* pair of neutral Ti and Sr atoms in vacuum, lowest state found, referenced to the free atoms: scalar-relativistic MP2 (remark: not checked against measurements) E_int at R = 1.5 Å 16.83 eV, E_int at R = 1.6 Å 11.49 eV, E_int at R = 1.8 Å 5.313 eV, E_int at R = 2 Å 2.562 eV, E_int at R = 2.6 Å 0.917 eV
* an isolated pair of neutral K and Ag atoms, lowest electronic state found, relative to the separate atoms: scalar-relativistic PBE0 (remark: not checked against measurements) E_int at R = 0.25 Å 9333.3 eV, E_int at R = 0.3 Å 6232.0 eV, E_int at R = 0.35 Å 4230.8 eV, E_int at R = 0.4 Å 2956.3 eV, E_int at R = 0.45 Å 2136.5 eV, E_int at R = 0.5 Å 1584.4 eV
* pair of neutral I and Hf atoms in vacuum, lowest state found, referenced to the free atoms: scalar-relativistic MP2 (remark: not checked against measurements; lacks spin-orbit coupling, which matters here) E_int at R = 1.1 Å 194.2 eV, E_int at R = 1.2 Å 129.0 eV, E_int at R = 1.3 Å 86.71 eV, E_int at R = 1.4 Å 58.71 eV, E_int at R = 1.5 Å 39.38 eV, E_int at R = 1.6 Å 25.80 eV
* pair of neutral B and Pd atoms in vacuum, lowest state found, referenced to the free atoms: scalar-relativistic ωB97M-V (remark: not checked against measurements) E_int at R = 0.125 Å 10507.3 eV, E_int at R = 0.15 Å 7618.7 eV, E_int at R = 0.2 Å 4503.8 eV, E_int at R = 0.25 Å 2873.0 eV, E_int at R = 0.3 Å 1890.6 eV, E_int at R = 0.35 Å 1284.5 eV